DFT results

PBEsol run on L10 PtMn, +1.5% [100] uniaxial strain (remark: doubtful: the run may have ended in a false, metastable or unconverged electronic or spin state) finished: mean density of states in a window of roughly ±0.4 eV centred on EF = 0.619 states/eV per atom, largest local magnetic moment (spin contribution) = 3.538 μB; vs experiment: unstrained PtMn (tetragonal, P4/mmm): ordered moment 4.3 μB (for Mn, 290 K)
HSE06 run on PdPtBi2O8 [P2/m], (100) in-plane biaxial strain of +1% finished: mean density of states in a window of roughly ±0.4 eV centred on EF = 0.230 states/eV per atom
HSE06 run on Pt3SnSb2 [Cmcm] finished: mean density of states in a window of roughly ±0.4 eV centred on EF = 0.365 states/eV per atom
r²SCAN+SOC run on Cd5Ir6Al [Immm] finished: mean density of states in a window of roughly ±0.4 eV centred on EF = 0.747 states/eV per atom
LDA run on TaV3Co4Si4 [Pm] finished: mean density of states in a window of roughly ±0.4 eV centred on EF = 0.703 states/eV per atom
HISS run on Zr4Ta4SiGe3 [Pm], in the Zr4Mo4SiGe3 lattice finished: mean density of states in a window of roughly ±0.4 eV centred on EF = 0.373 states/eV per atom
HSE06 run on Ag7AuIn2Sb [Cm] finished: mean density of states in a window of roughly ±0.4 eV centred on EF = 0.252 states/eV per atom
r²SCAN run on V2RuIrRh8 [C2/m], shear strain of +2.4% between the [100] and [010] directions finished: mean density of states in a window of roughly ±0.4 eV centred on EF = 0.887 states/eV per atom, strain energy Es = 5.161 meV/atom, shear stress τ = 5.172 GPa
r²SCAN run on Hf9Pd11 [I4/m], in the Hf9Ni11 lattice finished: mean density of states in a window of roughly ±0.4 eV centred on EF = 0.631 states/eV per atom
HSE06 run on CaIn5O8 [F-43m], under 15 GPa finished: mean density of states in a window of roughly ±0.4 eV centred on EF = 0.072 states/eV per atom
r²SCAN run on MnFe8Ni3 [Pmmm], under 2.5 GPa finished: mean density of states in a window of roughly ±0.4 eV centred on EF = 0.642 states/eV per atom, spin polarization near the Fermi level = -55.12 %, largest local magnetic moment (spin contribution) = 3.490 μB
HSE12s run on Fe2Co2Cu5Au3 [Cm], -1% biaxial strain in the (001) plane finished: mean density of states in a window of roughly ±0.4 eV centred on EF = 0.236 states/eV per atom, spin polarization near the Fermi level = -8.31 %, largest local magnetic moment (spin contribution) = 3.520 μB
r²SCAN run on Mo4Co2NiAg [Pmm2], in the Mo4Co2CuNi lattice finished: mean density of states in a window of roughly ±0.4 eV centred on EF = 0.772 states/eV per atom
r²SCAN run on Y6Ag4AlGa [C2/m], (010) in-plane biaxial strain of +2.4% finished: mean density of states in a window of roughly ±0.4 eV centred on EF = 0.735 states/eV per atom, strain energy Es = 9.120 meV/atom, half-trace of the in-plane stress tensor (compression negative) = 2.442 GPa
AM05 run on CoNi2Sb8 [P-1] finished: mean density of states in a window of roughly ±0.4 eV centred on EF = 0.494 states/eV per atom
rev-vdW-DF2 run on Zr4NiGa [P4/mcc], under 3 GPa finished: mean density of states in a window of roughly ±0.4 eV centred on EF = 1.226 states/eV per atom
PBEsol run on Hf4Fe4Cu2Rh2AlIn3 [Fmm2], +1% equibiaxial strain in (001), other strain components zero finished: mean density of states in a window of roughly ±0.4 eV centred on EF = 0.673 states/eV per atom, spin polarization near the Fermi level = 3.61 %, strain energy Es = 3.356 meV/atom, half-trace of the in-plane stress tensor (compression negative) = 2.879 GPa
BEEF-vdW run on Hf3Co2Pd2Si5 [Pmm2] finished: mean density of states in a window of roughly ±0.4 eV centred on EF = 0.443 states/eV per atom
PBEsol run on NiAgCu12Ge2 [Imm2] finished: mean density of states in a window of roughly ±0.4 eV centred on EF = 0.339 states/eV per atom
rev-vdW-DF2 run on Mo3TiS7Te [Pm] finished: mean density of states in a window of roughly ±0.4 eV centred on EF = 0.404 states/eV per atom
LDA run on Zn2Co [C2/m] finished: mean density of states in a window of roughly ±0.4 eV centred on EF = 0.821 states/eV per atom
r²SCAN run on MoCrSb4 [Cm] finished: mean density of states in a window of roughly ±0.4 eV centred on EF = 0.395 states/eV per atom, largest local magnetic moment (spin contribution) = 3.091 μB
HISS run on La4Pd3Rh [P-1], (001) in-plane biaxial strain of +2% finished: mean density of states in a window of roughly ±0.4 eV centred on EF = 0.560 states/eV per atom, strain energy Es = 5.960 meV/atom, half-trace of the in-plane stress tensor (compression negative) = 1.799 GPa
r²SCAN run on Sn5Cd2Se3Te4 [Imm2], in the Sn5Zn2Se3Te4 lattice finished: mean density of states in a window of roughly ±0.4 eV centred on EF = 0.153 states/eV per atom
r²SCAN run on LiNaBi2Te4 [Cmmm] finished: mean density of states in a window of roughly ±0.4 eV centred on EF = 0.431 states/eV per atom, ΔE vs. P2/m order = 96.83 meV/atom
r²SCAN run on Ag12NiIn3 [P4/mmm], +2.4% uniaxial strain along [001], other dimensions held finished: mean density of states in a window of roughly ±0.4 eV centred on EF = 0.352 states/eV per atom, strain energy Es = 3.564 meV/atom, σ (uniaxial, tension positive) = 2.709 GPa
r²SCAN+rVV10 run on MoVPt2S8 [P2] finished: mean density of states in a window of roughly ±0.4 eV centred on EF = 0.260 states/eV per atom, spin polarization near the Fermi level = -42.13 %, largest local magnetic moment (spin contribution) = 1.332 μB
r²SCAN run on Sc6FeZn5 [Immm] finished: mean density of states in a window of roughly ±0.4 eV centred on EF = 0.618 states/eV per atom
rev-vdW-DF2 run on HfW4Se10 [P-3m1] finished: mean density of states in a window of roughly ±0.4 eV centred on EF = 0.461 states/eV per atom
OFR2 run on Pd6AlSb [Amm2] finished: mean density of states in a window of roughly ±0.4 eV centred on EF = 0.465 states/eV per atom
PBEsol run on Ni2Au3CuSn6 [P-31m], (0001) in-plane biaxial strain of +0.5% (remark: doubtful: the average over energy may be far from the value at the Fermi level itself, and can even change the other way) finished: mean density of states in a window of roughly ±0.4 eV centred on EF = 0.406 states/eV per atom
r²SCAN run on V3Se4 [P-1] finished: mean density of states in a window of roughly ±0.4 eV centred on EF = 0.472 states/eV per atom, largest local magnetic moment (spin contribution) = 1.986 μB